Calculated properties

The carbon-strontium pair (C_O–Sr_Zr) in monoclinic ZrO2 (space group P21/c) (most stable geometry for each charge state) was studied in HSE06 (remark: the supercell may bias an open shell's anisotropy; its two charges lie on unlike sites or axes; a charge isn't stable at this strain; not checked against measurements), where its ε(0/-1) − E_VBM at +2% biaxial (001) strain equals 2.857 eV.